Compound	Space group	Case	Functional	Remark	Result
MgY3N	R-3c, no. 167	(10-10) surface plane, 5.9 Å thick	PBEsol	-	work function φ 2.97 eV
GaSe	P-6m2	Ir substituting for Ga (site 1 of 2), 1 in 16	PBEsol	doubtful	cell spin magnetic moment 0.044 Bohr magnetons